First-principles data

DFT-PBE gives KSrI$_{3}$ in P4/mbm an arithmetic mean of the Voigt and Reuss shear moduli of 5.20 GPa, a VRH Young's modulus of 13.84 GPa, an elastic stiffness coefficient c$_{11}$ of 17.74 GPa, an elastic stiffness coefficient c$_{12}$ of 14.00 GPa and an elastic stiffness coefficient c$_{13}$ of 6.15 GPa.